Computed values

1. amorphous mixed oxide of indium, gallium and zinc in the atomic proportions 1:3:2, metal with the most spin at interstitial H (charge 0; with a neutral H atom or a hole on O): DFT (r2SCAN) (remark: a learned potential made the glass; the isotropic part lacks core polarization; such forms are almost never the stable ones; most sites ionize in HSE06) isotropic ⁶⁷Zn hyperfine coupling (mean over 8 sites where that is Zn) -26.0 MHz, isotropic ⁶⁷Zn hyperfine coupling (lowest of 8 sites where that is Zn) -54.0 MHz, isotropic ⁶⁷Zn hyperfine coupling (highest of 8 sites where that is Zn) 21.0 MHz, scatter (1σ) of the isotropic ⁶⁷Zn hyperfine coupling (over 8 sites where that is Zn) 26 MHz
2. a-Al2O3 with an OH site density of 7.2 sites/nm², reaction O-H* + Ta(NMe2)5 → O-Ta(NMe2)4* + HNMe2 (Ta(NMe2)5 = pentakis(dimethylamido)tantalum), 1.11 nm² cell, gas at 10 Pa: transition-state theory on ωB97M-V//r2SCAN+rVV10 (remark: not checked against measurements; one patch of a glass that a learned potential made; other bonds change too; the slab has a lower form) Arrhenius activation energy for product desorption into the gas phase at 250 °C 0.85 eV, common logarithm of k_des in s⁻¹ for the volatile product at 250 °C 10.1
3. monoclinic HfO2 [P21/c], Pd on Hf's site, net spin 1 μB at charge -1 and 0 μB at charge -2, in a metastable form at charge -2: HISS (remark: a lower electronic state was found; the host also self-traps holes; such values missed their lab check) vertical emission energy for radiative hole capture at charge state -2 2.65 eV, vertical valence-band-to-defect transition energy, initial charge -1 5.01 eV
4. biaxially strained H-covered Si(001)-(2×1), ε = −1.5%, reaction H* + H* → H2(g) (recombinative desorption) at the two atoms of one dimer (Si-H and Si-H), 2.29 nm² cell: ωB97M-V//r2SCAN+rVV10 (remark: r2SCAN+rVV10 missed its lab check on barriers) activation energy 2.92 eV, reverse barrier height with respect to the products in their adsorbed state 0.65 eV
5. zincblende GeSi, Se(Ge) center, ordered model, charge +1, 1 unpaired electron, no free-carrier scattering, 1e20 defects/cm³, 300 K, relaxation-time approximation: HSE06 (partly with r2SCAN force constants) + T-matrix and Boltzmann transport (remark: the same calculation in r2SCAN missed its lab check on dopants that give free carriers; leaves out scattering by the defect's spin or reorientation; from a small supercell, whose images affect the defect strongly; the real, disordered material conducts heat much less well) phonon frequency f_50 at 50% of the accumulated κph 1.4 THz, cutoff phonon mean free path for 50% accumulation of κ_lat 360 nm
6. (100) surface of HfF4, reaction Hf* + TMEDA(g) → Hf(TMEDA)* (TMEDA = tetramethylethylenediamine) at a top Hf atom (originally bonded to 6 F), 1.52 nm² cell: rev-vdW-DF2//r2SCAN+rVV10 (remark: not checked against measurements) ΔE_uptake of the ligand -1.48 eV
7. 4H-SiC(0001), with one OH on each top Si atom, reaction O-H* + SiMe3(NMe2) → O-SiMe3* + HNMe2 (SiMe3(NMe2) = (dimethylamino)trimethylsilane), 0.98 nm² cell: HSE06-D3(BJ)//r2SCAN+rVV10 (remark: not checked against measurements; on the hexagonally stacked one of this polytype's two terraces) energy change of reaction from isolated reactants to adsorbed products -0.79 eV, reaction energy including product desorption, relative to the separated reactants -0.43 eV, desorption energy E_des of the gas-phase product 0.36 eV
8. isolated system of one neutral aluminum atom and one neutral niobium atom, lowest electronic state found, relative to the separate atoms: scalar-relativistic Hartree-Fock (remark: not checked against measurements) E_int at R = 1.1 Å 72.29 eV, E_int at R = 1.2 Å 47.94 eV, E_int at R = 1.3 Å 32.20 eV, E_int at R = 1.4 Å 22.01 eV, E_int at R = 1.5 Å 15.32 eV, E_int at R = 1.6 Å 10.74 eV
9. adsorbed N2O on bare Ru(0001), coverage 0.99 per nm², intact: vdW-DF2 (remark: at best metastable, as a reacted form is lower in r2SCAN+rVV10) shortest bond length between an N atom of the adsorbate and an Ru atom of the surface 2.05 Å
10. amorphous-phase InGaZnO4, In atom (neighbours O at 2.03, 2.12 and 2.21 Å; nearest metal Ga at 3.00 Å; 3.94 Å from the defect) with the most spin in its sphere at an O vacancy holding one H (charge 0; as H on metal; the missing O was bonded to 3 In and 1 Zn; nearest metals In at 2.1 Å, Zn at 2.3 Å, In at 2.5 Å, In at 2.8 Å and Ga at 3.0 Å): LAK on r2SCAN geometries (remark: not checked against measurements; a learned potential made the glass; the isotropic part lacks core polarization; this form is never the stable one in HSE06) isotropic hyperfine interaction with the indium-115 nucleus 6890 MHz, smallest-magnitude eigenvalue of the In-115 hyperfine matrix 6785 MHz, intermediate-magnitude principal value of the ¹¹⁵In hyperfine tensor 6789 MHz, principal hyperfine parameter Aii of ¹¹⁵In (largest in magnitude) 7096 MHz
11. Si40C44H60 model of a-SiC:H at 42 at% H, reaction Si-C + HF → Si-F + H-C of one molecule with one Si-C bond, at one 1.95 Å bond picked as typical, with the attacked Si bonded to 1 H and 3 C, and the leaving C to 4 Si at angles of 108°, 109° and 110° to the bond: r2SCAN on r2SCAN+rVV10 geometries (remark: the same calculation in r2SCAN+rVV10 missed its lab check on reaction energies; the glass is a bond-switching model) E(product) − E(empty glass) − E(free molecule) -0.67 eV
12. isolated system of one neutral sodium atom and one neutral yttrium atom, lowest electronic state found, spin-unrestricted: scalar-relativistic LDA (remark: unlike r2SCAN's) net number of unpaired electrons at 0.6 Å 0.00, net number of unpaired electrons at 1 Å 2, net number of unpaired electrons at 1.1 Å 2, net number of unpaired electrons at 1.2 Å 2, net number of unpaired electrons at 1.3 Å 2, net number of unpaired electrons at 3 Å 2
13. gas-phase electron-impact dissociative ionization GaF3(C2H4) + e⁻ → F⁺ + GaF2(C2H4) + 2e⁻: CCSD(T)//ωB97X-D3(BJ) (remark: not checked against measurements) thermochemical threshold at 0 K 22.71 eV
14. a Si dangling bond (backed by three O) near the interface of SiO2 on Si(001) (model 2), 2.6 Å into the amorphous SiO2 from interface 1, total charge 0, reaction: Si• + H2 → Si-H + H: hybrid DFT (HSE06) (remark: one path at one site in one model; this method missed its lab check) apparent activation energy relative to the separated neutral dangling bond and gas-phase H2 0.72 eV, energy of the separated products relative to the separated reactants 0.28 eV
15. Sb substituting for Si at the Σ11 (113)[1-10] symmetric tilt grain boundary in fluorite NiSi2, substituting on the most open Si site, one solute atom per 0.72 nm²: DFT (r2SCAN) (remark: not checked against measurements) solute segregation energy, referenced to a substitutional site in bulk NiSi2 (negative values favour segregation) -0.85 eV
16. Sn-doped monoclinic ZrO2 (P21/c) with 3.12% of cation sites substituted, stress-free, one quasi-random Zr31SnO64 cell: DFT (r2SCAN) one third of the trace of the static dielectric tensor at fixed strain 20.0, ε_min^S (static, smallest principal value) 16.5, intermediate principal clamped static permittivity ε^S 20.9, maximum principal value of the clamped static dielectric tensor (constant strain) 22.7